Computed values

Task: estimate the r²SCAN result for Sc8Zn3B12 [Imm2].
Answer: average volume per atom 11.7 Å³ per atom

Q: What does r²SCAN give for the (11-20) surface of β-MoSi2 [P6222]?
A: The surface energy per unit area is 2.18 J/m2.

Q: What does r²SCAN+rVV10 give for CuZnGe3P5 [P1]?
A: The bulk elastic modulus is 91 GPa.

Q: What does r²SCAN give for Cu₂Te [Pmmn]?
A: The theoretical density is 7.41 g/cm3, the ΔE vs. competing phases is 89 meV atom⁻¹, the cohesive energy E_c is 3.34 eV atom⁻¹ and the density of states at the Fermi level is 0.00 per eV per atom.
In the lab, Cu2Te (hexagonal, P6/mmm) shows a density of 7.27 g/cm³. In the lab, Cu2Te (phase not stated) shows a cohesive energy of 3.18 eV per atom (heats of formation).

Q: What does GGA-PBEsol give for ordered Hf₀.₅Zr₀.₅Al₃ [P4/mmm]?
A: The average volume per atom is 17.1 Å³ per atom.

Q: What does the Wannier-Mott model (on r²SCAN's masses and permittivity) give for BaN₃YZr [C2/c] (remark: by the Wannier-Mott model)?
A: The calculated exciton binding energy included in the optical gap is 0.10 eV.

Q: What does HSE give for B₆Bi₃Cs₄Sb₈ [F23]?
A: The magnetic moment per atom is 0.00 μB/atom.

Q: What does r²SCAN give for B₃IrW₃ [Cmcm]?
A: The theoretical density is 16.66 g/cm3, the ΔE vs. competing phases is 55 meV atom⁻¹, the cohesive energy E_c is 7.41 eV atom⁻¹ and the density of states at the Fermi level is 0.47 per eV per atom.

Task: estimate the r²SCAN result for a (312)-oriented CuAl2-type NiTa₂ surface [I4/mcm] (spin polarization neglected).
Answer: workfunction 4.25 eV

Task: estimate the r²SCAN result for the (0001) surface of Ta6Mo2FeBe3 [P-3m1].
Answer: surface energy per unit area 2.86 J/m2

Task: estimate the r²SCAN result for LiCaLuMg13Se15S [R3m] (gap: own, wavelength: 850, thickness: 500).
Answer: calculated blueshift of the optical absorption onset from the electronic band gap 3.07 eV, calculated Kane parameter E_p for the transition across the lowest direct bandgap 0.00 eV, n(850 nm) 2.49 and refractive-index anisotropy at 850 nm 0.017

Q: What does r²SCAN give for Ga₄Te₁₁Zn₉ [Pm]?
A: The shear modulus of elasticity is 25 GPa and the Young's modulus E is 64 GPa.